Calculated properties

bare GaN(10-10), ordered monolayer of the sulfonic acid C6H6O3S (R-SO3H → RSO3* + H*, R = phenyl, H* on a surface anion); optB88-vdW on rev-vdW-DF2 geometries (remark: not checked against measurements; a small difference, which magnifies errors); ΔE per added molecule (2.43 → 3.04 molecules/nm², ΔE < 0 favorable): -4.3 eV; ΔE per added molecule (3.04 → 4.06 molecules/nm², ΔE < 0 favorable): -3.0 eV
clean Ir(111), ordered monolayer of the alcohol C10H5F17O (R-OH → RO* + ½ H2, R = 1H,1H,2H,2H-perfluorodecyl); BEEF-vdW on rev-vdW-DF2 geometries (remark: not checked against measurements; a thicker slab probably binds a little more strongly; a small difference, which magnifies errors); ΔE per added molecule (2.24 → 2.62 molecules/nm², ΔE < 0 favorable): -0.1 eV; ΔE per added molecule (2.62 → 3.14 molecules/nm², ΔE < 0 favorable): -1.5 eV
bare wurtzite ZnO(10-10), ordered monolayer of the amine C10H6F17N (R-NH2 → RNH2*, R = 1H,1H,2H,2H-perfluorodecyl); BEEF-vdW on rev-vdW-DF2 geometries (remark: not checked against measurements; a small difference, which magnifies errors); ΔE per added molecule (1.99 → 2.39 molecules/nm², ΔE < 0 favorable): -2.0 eV; ΔE per added molecule (2.39 → 2.98 molecules/nm², ΔE < 0 favorable): -2.4 eV
clean Au(111), ordered monolayer of the alcohol C4H10O (R-OH → RO* + ½ H2, R = butyl); BEEF-vdW on rev-vdW-DF2 geometries (remark: not checked against measurements; without the herringbone reconstruction; a small difference, which magnifies errors); ΔE per added molecule (3.92 → 4.58 molecules/nm², ΔE < 0 favorable): 0.4 eV; ΔE per added molecule (4.58 → 5.49 molecules/nm², ΔE < 0 favorable): 1.8 eV
pristine (-111) facet of monoclinic-phase ZrO2, ordered monolayer of the amine C6H7N (R-NH2 → RNH2*, R = phenyl); r²SCAN+rVV10 on rev-vdW-DF2 geometries (remark: not checked against measurements; a small difference, which magnifies errors); ΔE per added molecule (2.25 → 4.51 molecules/nm², ΔE < 0 favorable): -1.0 eV
adsorbate-free rutile-type TiO2(110), ordered monolayer of the carboxylic acid C13H23F3O2 (R-COOH → RCOO* + H*, R = 12,12,12-trifluorododecyl, H* on a surface anion); rev-vdW-DF2 (remark: not checked against measurements; sensitive to the slab's thickness; a small difference, which magnifies errors); ΔE per added molecule (2.61 → 3.49 molecules/nm², ΔE < 0 favorable): -2.2 eV
clean β-Ga2O3 (010) surface, ordered monolayer of the alcohol C4H10O (R-OH → RO* + H*, R = butyl, H* on a surface anion); optB88-vdW on rev-vdW-DF2 geometries (remark: not checked against measurements; the uncoated surface has a lower, rebuilt form; a small difference, which magnifies errors; at one density or more, includes a rearrangement of the surface); ΔE per added molecule (1.46 → 2.91 molecules/nm², ΔE < 0 favorable): -1.9 eV; ΔE per added molecule (2.91 → 4.37 molecules/nm², ΔE < 0 favorable): -2.0 eV
clean Co(0001), ordered monolayer of the carboxylic acid C19H38O2 (R-COOH → RCOO* + ½ H2, R = octadecyl); optB88-vdW on rev-vdW-DF2 geometries (remark: not checked against measurements; a small difference, which magnifies errors); ΔE per added molecule (3.81 → 4.76 molecules/nm², ΔE < 0 favorable): -3.4 eV; ΔE per added molecule (4.76 → 5.44 molecules/nm², ΔE < 0 favorable): -3.2 eV
H/Si(110) (1 ML, on-top sites), ordered monolayer of the alkyne C8H6 (Si-H* + R-C≡CH → Si-CH=CHR*, R = phenyl); optB88-vdW on rev-vdW-DF2 geometries (remark: not checked against measurements; a small difference, which magnifies errors); ΔE per added molecule (3.19 → 4.79 molecules/nm², ΔE < 0 favorable): -2.7 eV
bare TiN(100), ordered monolayer of the alcohol C10H5F17O (R-OH → RO* + ½ H2, R = 1H,1H,2H,2H-perfluorodecyl); rev-vdW-DF2 (remark: not checked against measurements; a small difference, which magnifies errors); ΔE per added molecule (2.80 → 3.20 molecules/nm², ΔE < 0 favorable): -2.5 eV; ΔE per added molecule (3.20 → 3.74 molecules/nm², ΔE < 0 favorable): -1.6 eV
unpassivated θ-TaN(0001), Ta-terminated, ordered monolayer of the carboxylic acid C13H26O2 (R-COOH → RCOO* + ½ H2, R = dodecyl); r²SCAN+rVV10 on rev-vdW-DF2 geometries (remark: not checked against measurements; the uncoated surface has a lower, rebuilt form; a small difference, which magnifies errors; at one density or more, a carboxylate has bent over, and binds through its carbon too); ΔE per added molecule (3.84 → 4.48 molecules/nm², ΔE < 0 favorable): -3.5 eV; ΔE per added molecule (4.48 → 5.38 molecules/nm², ΔE < 0 favorable): -1.7 eV
β-Si3N4(0001) with 6.0 OH and 6.0 NH per nm², ordered monolayer of the silanetriol C12H25F3O3Si (O-H* + R-Si(OH)3 → O-Si(OH)2R* + H2O, R = 12,12,12-trifluorododecyl); optB88-vdW on rev-vdW-DF2 geometries (remark: not checked against measurements; the silanes aren't cross-linked; the uncoated surface has a lower, rebuilt form; a small difference, which magnifies errors); ΔE per added molecule (2.00 → 4.00 molecules/nm², ΔE < 0 favorable): -1.0 eV